Simulation summary

formula & space group & system & method & theoretical E_gap [eV] & experiment \\
\hline
PbSe (lead monoselenide) & Fm-3m & using the BaSe cell parameters & GW (G0W0@LDA) & 1.00 & unstrained PbSe (cubic, Fm-3m): band gap 0.27 eV (300 K) \\
perovskite potassium trifluoromagnesate & - & - & LDA & 6.93 & - \\
wurtzite zinc monosulfide & P6_3mc & - & HSE & 3.55 & band gap 3.91 eV (2H, 2 K, gap at Gamma) \\
LiGaGe (lithium gallium germanide) & F-43m & using the LiAlGe cell parameters & SCAN & 0.00 & - \\
zinc-blende CdTe & F-43m & +2.4% biaxial strain in the (001) plane & PBE+D3(BJ)+SOC & 0.33 & unstrained CdTe (F-43m): band gap 1.45 eV (bulk) \\
zinc-blende InP & F-43m & -2.25% uniaxial strain along [001], other dimensions held & GW (G0W0@LDA) & 1.32 & unstrained InP (zincblende, F-43m): band gap 1.29 eV (300 K) \\
Rb2Sb2Al2O7 & P-3m1 & - & HSE & 4.62 & - \\
zinc-blende aluminium arsenide & F-43m & uniaxial strain ∥ [001]: +0.5% & GW (G0W0@PBE) & 2.00 & unstrained AlAs (F-43m): band gap 2.16 eV (approximate) \\
rock-salt NaBr & Fm-3m & at 4 GPa & HSE06@PBE & 5.83 & NaBr (NaCl structure, Fm-3m) at ambient pressure: band gap 7.5 eV \\
rock-salt calcium monosulfide & - & uniaxial strain ∥ [001]: -2% & GW (G0W0@PBE) & 3.99 & unstrained CaS (Fm-3m): band gap 4.41 eV \\
rock-salt RbCl & Fm-3m & - & PBE0@PBE & 7.10 & band gap 8.2 eV (rocksalt, 80 K, direct, Γ15(3/2)-Γ1 interband threshold, optical absorption) \\
ZnO & F-43m & +2% biaxial strain in the (001) plane & PBE0@PBE & 3.08 & unstrained ZnO (zinc blende, F-43m): band gap 3.27 eV \\
fcc palladium & - & at 2 GPa & r²SCAN & 0.00 & Pd (Fm-3m) at ambient pressure: band gap 0 eV (a metal, no gap) \\
intermetallic ZrTaCu2 & P-6m2 & - & vdW-DF-cx & 0.00 & - \\
SrS (strontium monosulfide) & Fm-3m & using the CaS cell parameters & GGA-PBEsol & 1.80 & unstrained SrS (rock salt, Fm-3m): band gap 4.3 eV (indirect) \\
tetragonal silver indium disulfide & - & - & GGA-PBEsol & 0.27 & band gap 1.9 eV (chalcopyrite, 298 K, low-temperature form) \\